DFT results

Task: estimate the revTPSS result for Heusler AlHfPd2.
Answer: lattice parameter a 6.356 Å
Measurements on it find a = 6.37 Å (L2_1, polycrystal, powder XRD Rietveld).